Simulation summary

| Formula | Symmetry | Functional | Remark | ΔE_mix vs. R-3m K2SeBr3Cl3 and R-3m Rb2SeBr3Cl3 [meV per atom] |
|---|---|---|---|---|
| RbK3Se2Br6Cl6 | R3m | PBE+D3(BJ) | doubtful: the cell and its end members may not have kept one structure | 0.322 |